1. Rh(hfac)(CO)2 adsorbed on Rh(100), hfac: hexafluoroacetylacetonate: rev-vdW-DF2 (remark: this method missed its lab check on binding energies) harmonic-oscillator adsorption free energy at 10 Pa, 200 °C -2.78 eV, harmonic-oscillator adsorption free energy at 10 Pa, 300 °C -2.46 eV, harmonic-oscillator adsorption free energy at 10 Pa, 400 °C -2.14 eV
2. NO/D0_23-ZrAl3(110) (Al-terminated): optB88-vdW//rev-vdW-DF2 (remark: the same calculation in rev-vdW-DF2 missed its lab check on binding energies; some starts fell apart, so it may be short-lived) harmonic-oscillator adsorption free energy at 10 Pa, 200 °C -2.03 eV, harmonic-oscillator adsorption free energy at 10 Pa, 300 °C -1.77 eV, harmonic-oscillator adsorption free energy at 10 Pa, 400 °C -1.50 eV
3. IrF5/Ir(100): rev-vdW-DF2 (remark: this method missed its lab check on binding energies) harmonic-oscillator adsorption free energy at 10 Pa, 200 °C -2.68 eV, harmonic-oscillator adsorption free energy at 10 Pa, 300 °C -2.38 eV, harmonic-oscillator adsorption free energy at 10 Pa, 400 °C -2.08 eV